DFT results

## oxygen vacancy with incorporated nitrogen near the interface between amorphous La$_2$O$_3$ and the amorphous SiO$_2$ beneath it, depth in a-La$_2$O$_3$ = 0.5 Å, relative to interface 1
HSE06 results
remark: one site in one model
total spin magnetisation in charge state +1: 0.00 Bohr magnetons
nearest-neighbor distance of the N atom, to O, charge state +1: 1.494 angstrom
IAO charge on the nitrogen atom (q = +1): -0.66 e

## interstitial H near the interface of HfO2/SiO2 on Si(110), 1.2 Å into the Si from interface 1, the upper (110) face of Si against SiO2, bonded to 1 O at charge +1, bonded to 1 Si at charge -1
HSE06 results
remark: one site in one model; its depth differs with its charge
total spin magnetisation in charge state +1: 0.00 Bohr magnetons
nearest-neighbor distance of the H atom, to O, charge state +1: 0.968 angstrom
IAO charge on the hydrogen atom (q = +1): 0.44 e

## C on Si's site near the interface of nitrided SiO2 on the polar faces of 4H-SiC, 3.9 Å into the 4H-SiC from interface 2, the C face, (000-1), of 4H-SiC against nitrided SiO2, at a site bonded to 4 C
HSE06 results
remark: one site in one model
total spin magnetisation in charge state +1: 1 Bohr magnetons
nearest-neighbour distance of the C atom (C–C), q = +1: 1.515 angstrom
IAO charge on the carbon atom (q = +1): 0.18 e
largest local magnetic moment by Hirshfeld analysis, on C, charge state +1: 0.52 Bohr magnetons

## a Si dangling bond (backed by two N and one O) with Al in place of the Si near the interface of Si4O5N2 on Si(001), 4.1 Å into the amorphous Si4O5N2 from interface 1
HSE06 results
remark: one site in one model
total spin magnetisation in charge state 0: 0.00 Bohr magnetons
nearest-neighbor distance of the Al atom, to O, charge state 0: 1.673 angstrom
IAO charge on the aluminum atom (q = 0): 1.38 e

## oxygen vacancy with incorporated nitrogen near the interface between amorphous HfO$_2$ and the amorphous InGa$_3$Zn$_2$O$_8$ beneath it, depth in a-HfO$_2$ = 2.0 Å, relative to interface 1
HSE06 results
remark: one site in one model; the defect moves or rebonds away from this site
total spin magnetisation in charge state +5: 0.00 Bohr magnetons
nearest-neighbor distance of the N atom, to O, charge state +5: 1.221 angstrom
IAO charge on the nitrogen atom (q = +5): 0.35 e

## an O vacancy near the interface of orthorhombic HfO2(100) on amorphous SiO2, 0.3 Å into the orthorhombic HfO2 from interface 1, at a site bonded to 2 Hf + 1 Si
HSE06 results
remark: one site in one model
total spin magnetisation in charge state 0: 0.00 Bohr magnetons
shortest Si–Hf separation across the vacancy, charge state 0: 2.87 angstrom

## near-interface In_Hf in an a-HfO$_2$/a-InGaZn$_4$O$_7$ stack, d = 2.0 Å from interface 2 into a-HfO$_2$, local coordination 8 × O
HSE06 results
remark: one site in one model
total spin magnetisation in charge state 0: 1 Bohr magnetons
nearest-neighbor distance of the In atom, to O, charge state 0: 2.059 angstrom
IAO charge on the indium atom (q = 0): 1.12 e
largest local magnetic moment by Hirshfeld analysis, on O, charge state 0: 0.85 Bohr magnetons

## gallium on the aluminum site near the Al$_2$O$_3$/GaN(0001) interface, 1.1 Å deep in a-Al$_2$O$_3$ on N-face GaN (000$\bar{1}$), interface 2, 1 N + 4 O neighbours
HSE06 results
remark: one site in one model
total spin magnetisation in charge state 0: 0.00 Bohr magnetons
nearest-neighbor distance of the Ga atom, to O, charge state 0: 1.910 angstrom
IAO charge on the gallium atom (q = 0): 1.09 e